sphalerite-type AlN with Zn and Hf occupying 12.5% and 12.5% of the cation sublattice, respectively, stress-free, Al36Zn6Hf6N48 SQS supercell, one configuration
functional: r2SCAN+rVV10
effective CN of N: 3.9
mean bond length around N: 1.924 angstrom

bare Pt(111), reaction Mo(MeCp)(CO)2(NO) → C8H6MoNO3* + H* (by C-H scission; Mo(MeCp)(CO)2(NO) = dicarbonyl(methylcyclopentadienyl)(nitrosyl)molybdenum), 1.07 nm² cell
functional: RPBE//r2SCAN+rVV10
remark: r2SCAN+rVV10 missed its lab check on barriers; its electronic state is in doubt
Ea from the adsorbed state: 1.13 eV
ETS − E(separated reactants): 0.57 eV

IrAl(100) in Pm-3m, outer planes as cut: Ir/Al/Ir/Al at depths of 0.0/1.5/3.0/4.5 Å
functional: optB88-vdW//rev-vdW-DF2
remark: not checked against measurements
surface formation energy (at mid-range chemical potentials): 3.31 J m-2

the gas-phase dissociation GeMe(OH)2⁺ → GeMe(OH) + OH⁺
functional: ωB97M-V//ωB97X-D3(BJ)
remark: not checked against measurements
dissociation energy at 0 K: 8.73 eV

organosilicate glass (SiCOH) with CH2 as a quarter of its bridges (modelled as Si32C16O48H32), one triplet O2 molecule, at one cell's bottleneck, in a ring of 7 Si and 7 O atoms, centred 2.43 Å from the nearest atom of the undisturbed glass, closest contact O to O 2.67 Å
functional: r2SCAN+rVV10
remark: not checked against measurements; the glass is a bond-switching model; the search can miss sites where the gas takes an electron or reacts
ETS − E_gas for permeation (TS: highest point of the easiest path through the glass, gas: free-gas reference state): 0.19 eV
activation energy for diffusion, from the most stable site to the top of the easiest path through the glass: 0.45 eV
zero-point contribution to the permeation barrier: 0.05 eV

gas-phase dissociative electron attachment e⁻ + GeMe3(SiMe3) → GeMe3⁻ + SiMe3
functional: B2GP-PLYP-D3(BJ)//ωB97X-D3(BJ)
remark: not checked against measurements
thermochemical onset at 0 K: 2.12 eV

Sc2Ni in Fd-3m, relaxed using the r2SCAN functional
functional: r2SCAN + Boltzmann transport with a constant mean free path
remark: not checked against measurements
transverse orbital magnetoresistance ratio averaged over three axes for field times mean free path of 100 T nm: 2.2 %
transverse orbital magnetoresistance ratio averaged over three axes for field times mean free path of 1000 T nm: 51 %
orbital Δρ/ρ (B ∥ I, three-axis average, Bℓ = 100 T nm): 0.97 %
orbital Δρ/ρ (B ∥ I, three-axis average, Bℓ = 1000 T nm): 17 %

a shorted capacitor of wurtzite AlN (0001) between Zr(0001) electrodes, 8 cation planes thick, hcp Zr strained to fit the film, single domain
functional: LDA on r2SCAN+rVV10 geometries
remark: the same calculation in r2SCAN+rVV10 missed its lab check; an electrode reconstructed; an interface reacted; includes any change in the interface's bonding
change in electron Schottky barrier height on polarization reversal (P away from minus toward the electrode): -0.44 eV

wurtzite Al0.67Sc0.33N(0001) capacitor with short-circuited Ir(110) electrodes, 8 cation layers, ordered zigzag chains of the minority cation, mismatch taken up by straining the fcc Ir, abrupt interfaces, no domain walls
functional: LDA on r2SCAN+rVV10 geometries
remark: not checked against measurements
out-of-plane electric field Ez inside the film (negative if antiparallel to P): -3.4 MV/cm

W at the Rh/TiN coincidence phase boundary with (111) planes facing each other and Ti-terminated TiN, interfacial solute density of one atom per 1.00 nm², 16:13 surface cells in coincidence at 13.9°, TiN side strained by -0.4% and -0.4%
functional: r2SCAN
remark: not checked against measurements; an idealized interface, with no sites tried inside the TiN; the conductor would break within itself first
surface segregation energy E_seg^surf relative to substitution in bulk Rh, solute on the TiN fracture surface (negative if bound): 4.02 eV

Cu(111) (clean surface), reaction AlMe2(OiPr) → C5H12AlO* + H* (by C-H scission; AlMe2(OiPr) = isopropoxodimethylaluminium) at a full inhibitor layer of butanethiol (bound by BuSH → C4H9S* + ½ H2; 6.1 per nm²), less one molecule per cell,, supercell area 1.48 nm², p_gas = 10 Pa
functional: transition-state theory on r2SCAN+rVV10
remark: not checked against measurements; an unconfirmed saddle; the inhibitors move aside, over an unknown barrier; with estimated vibrations
log₁₀ of the Arrhenius prefactor for the surface reaction starting from the adsorbed state, in s⁻¹, at 250 °C: 13.3
log10 k_fwd (k_fwd in s⁻¹, adsorbed reactant) at 250 °C: -0.3

amorphous Si3N4, surface groups: 4.3 NH2/nm² + 4.3 NH/nm², reaction [C2H3O2]* + Hf(OiPr)4 → OiPr* + [C2H3O2]Hf(OiPr)3 (Hf(OiPr)4 = tetraisopropoxohafnium) at a full inhibitor layer of acetic acid (bound by AcOH + NH2* → C2H3O2* + NH3; 4.3 per nm²), less one molecule per cell,, 1.16 nm² supercell
functional: HSE06-D3(BJ)//r2SCAN+rVV10
remark: not checked against measurements; crowded by its periodic images; from a constrained structure, not a true saddle; its edge-sharing tetrahedra may be unusually reactive; one patch of a glass that a learned potential made; the slab has a lower form
Ea from the adsorbed state: 2.13 eV

gas-phase formation of NbF4I and AlFI2 from NbF5 and AlI3 via ligand exchange
functional: ωB97X-D3(BJ)
ΔS_rxn at 298 K and 1 bar: 21.6 J/(mol K)
vibrational zero-point term in ΔrH: -0.1 kJ/mol

amorphous Al2O3 film surface with an areal OH density of 7.2/nm², reaction [C2H3O2]* + Mo(CO)6 → [C2H3O2]Mo(CO)5* + CO at a full inhibitor layer of acetic acid (bound by AcOH + OH* → C2H3O2* + H2O; 5.4 per nm²), 1.11 nm² supercell
functional: optB88-vdW//r2SCAN+rVV10
remark: not checked against measurements; one patch of a glass that a learned potential made; the reference layer relaxed to a lower form; the slab has a lower form
ETS − E(separated reactants): 0.58 eV
Ea from the adsorbed state: 1.27 eV
reaction energy to the adsorbed products, relative to the separated reactants: 0.01 eV
reaction energy between isolated reactants and isolated products: 0.23 eV

gas-phase reaction SiMe3(OEt) + HF → SiMe3F + EtOH
functional: transition-state theory on CCSD(T)//PBE0-D3(BJ)
remark: not checked against measurements; the barrier from the reactants' complex may be much higher
log10 k_eff (s⁻¹) per molecule at 100 Pa co-reactant pressure and 200 °C: -6.3
log10 k_eff (s⁻¹) per molecule at 100 Pa co-reactant pressure and 300 °C: -4.8
log10 k_eff (s⁻¹) per molecule at 100 Pa co-reactant pressure and 400 °C: -3.8

S substituting for Ti at the coincidence interface of C54 TiSi2(001) with two sheets of graphene, one solute atom per 0.59 nm², matched at 1:4 surface cells, rotated by 0.1°, graphene strained by -2.8% and -3.4%, with a the shortest axis and c the longest
functional: RPBE+D4
remark: the same calculation in r2SCAN missed its lab check; an idealized interface, with no sites tried inside the graphene
Rice-Wang embrittlement energy per solute atom, signed negative for embrittlers and positive for cohesion enhancers, solute ending up on the TiSi2 fracture surface: -0.58 eV

zinc-blende ZnS(110), with one H2S for each top Zn, a third of them split into SH and H, reaction S-H* + SiMe3(NMe2) → S-SiMe3* + HNMe2 (first ligand exchange), 1.22 nm² surface cell
functional: r2SCAN+rVV10
remark: the reference surface relaxed to a lower form; the saddle covers only a later part of the step
Bader charge of the reacting H atom at the transition state: 0.42 e
Bader charge of the reacting Si atom at the transition state: 2.73 e
Bader charge of the reacting N atom at the transition state: -1.15 e

TaN in P-6m2, vacancy-mediated Si diffusion, substitutional on the N site, paired with V_N
functional: r2SCAN
remark: not checked against measurements; may not be converged with the cell's size
solute–vacancy binding energy (positive = attractive): 0.60 eV

[Ni(NH3)(H2O)5]²⁺(aq), triplet state, octahedral geometry
functional: B3LYP-D4/C-PCM with no outer waters
r(Ni–NH₃): 2.062 angstrom
shortest bond distance between nickel and an aqua ligand: 2.104 angstrom
length of the longest nickel–water bond: 2.109 angstrom

shorted capacitor of wurtzite Al0.67Sc0.33N (0001) on Pt(111) and under Al(111), 8 cation planes thick, ordered alloy with zigzag chains of the rarer cation, fcc Pt and fcc Al strained to fit the film, abrupt single-domain model, polarized toward the top interface, planes counted from the interface that the polarization points away from
functional: r2SCAN+rVV10
remark: not checked against measurements
out-of-plane polar cation–anion displacement in cation layer 7: 0.47 angstrom
out-of-plane polar cation–anion displacement in cation layer 8: 0.51 angstrom

reaction Ru(Me-amd)(CO)2* → Ru(Me-amd)(CO)* + CO* on Ru(0001), Me-amd: N,N'-dimethylacetamidinate
functional: harmonic transition-state theory on RPBE//rev-vdW-DF2
base-10 logarithm of the forward reaction rate constant in s⁻¹ at 200 °C: 9.9
base-10 logarithm of the forward reaction rate constant in s⁻¹ at 300 °C: 10.5
base-10 logarithm of the forward reaction rate constant in s⁻¹ at 400 °C: 10.9
log10 of the reverse rate constant in s⁻¹ at 300 °C, per site at unit coverages: 3.8

wurtzite ZnO, H_{i}–H_{i} complex, charge 0, C3v symmetry, local vibrational mode: the 3rd highest of 3, mainly a rattling of the whole H2 molecule
functional: PBEsol at r2SCAN's lattice
harmonic wavenumber: 692 cm^-1

wurtzite GaN in which Mg replaces 6.25% of the cations and 2.08% of the N sites are left vacant for charge compensation, unstressed, one Ga45Mg3N47 SQS, uniform polarity inversion across the flat-layer hexagonal state
functional: r2SCAN+rVV10
volume per cation site (TS): 22.26 Å3
c/a ratio at the saddle point: 1.387
calculated energy gap (at the transition state): 0.89 eV

Al(N(CH3)2)(C2H5) adsorbed on Al-terminated γ-TiAl(110)
functional: RPBE//rev-vdW-DF2
remark: the same calculation in rev-vdW-DF2 missed its lab check
ΔE_form (ref. Al(s), CH4(g), NH3(g), H2(g)): 2.73 eV

amorphous indium zinc oxide with an atomic In:Zn ratio of 1:5, Zn atom (neighbours O at 1.92, 1.99 and 1.99 Å; H at 1.78 Å; nearest metal Zn at 2.83 Å; 1.78 Å from the defect) at interstitial H (charge 0; as H on metal; nearest metals Zn at 1.6 Å, Zn at 1.8 Å, In at 2.7 Å, Zn at 2.9 Å and Zn at 2.9 Å)
functional: HSE06 on r2SCAN geometries
remark: a learned potential made the glass; the structure isn't a minimum in HSE06; the isotropic part lacks core polarization; this form is never the stable one in HSE06
A_iso(⁶⁷Zn): -25.6 MHz
principal ⁶⁷Zn HFCC (smallest in magnitude): -12.6 MHz
⁶⁷Zn hyperfine coupling Ayy (intermediate-magnitude principal value): -30.9 MHz
⁶⁷Zn HFC tensor principal value of greatest magnitude: -33.4 MHz

aqueous cleavage of the Si-O bond of Si-OH at a corner of the cube Si8O12, whose other corners bear H (a cluster model of SiO2) by HF2⁻, 1 M etchant, 3 more waters treated explicitly, associative channel
functional: PBE0-D3(BJ)/SMD//B3LYP-D4
remark: this method missed its lab check
Gibbs energy change ΔG for forming the prereaction complex from the separated reactants at 25 °C: 16.7 kJ/mol
G_rel of the intermediate (adduct, 25 °C, separated reactants as reference): 21.1 kJ/mol
G_rel(TS2) at 25 °C (Si–O bond rupture, isolated reactants = 0): 63.7 kJ/mol
free energy of the product complex with respect to the isolated reactants at 25 °C: -9.5 kJ/mol

Ir(111) with adsorbed Zn(C2H5)
functional: rev-vdW-DF2
remark: this method missed its lab check
formation energy referenced to solid Zn and gas-phase CH4 and H2: 0.38 eV

H2O/F⁻ ligand exchange in water ([FeF5(H2O)]²⁻ → [FeF6]³⁻)
functional: ωB97M-V/C-PCM//B3LYP-D4 with no outer waters
remark: the same calculation in ωB97M-V/SMD missed its lab check
log10 K_assoc at T = 25 °C: 4.1

shorted metal/AlN/metal structure ((0001)-oriented wurtzite film, Ru(0001) electrodes), 12 cation planes thick, hcp Ru strained to fit the film, abrupt single-domain model
functional: PBEsol with a finer k-mesh on r2SCAN+rVV10 geometries
remark: the same calculation in HSE06 missed its lab check; sensitive to the k-mesh
conduction-band offset from the electrode Fermi level (P away from the interface): 2.57 eV
EC − EF at the interface that the polarisation points towards: 2.70 eV
Schottky barrier for holes ΦBp (P away from the contact): 1.66 eV
hole Schottky barrier height with polarization pointing toward the interface: 1.53 eV

monoclinic ZrO2 in P21/c, O_{i}, charge +1, spin 1/2, about C1 symmetry, nucleus: Zr with 8 O at 2.05 to 2.79 Å, 2.79 Å from the atom with the most spin
functional: DD-PBE0 on HSE06 geometries
remark: this charge is never the stable one; the isotropic part lacks core polarization
anisotropic component (A∥ − A_iso)/2 of the ⁹¹Zr hyperfine tensor: -2.18 MHz

cubic rocksalt (B1) AlN with 25% ytterbium substitution on the cation sublattice, stress-free, Al36Yb12N48 SQS supercell, one configuration
functional: LDA
remark: not checked against measurements
a: 4.241 angstrom

gaseous ZrF4(PH3)
functional: PBE0-D3(BJ)
d_min(Zr-F), central atom to ligand: 1.898 angstrom
max. Zr-F bond length (central atom to ligand): 1.908 angstrom
Zr-P bond length (central atom to ligand): 2.994 angstrom
intrinsic atomic orbital charge on the central Zr: 1.88 e
QTAIM charge on the central Zr: 2.76 e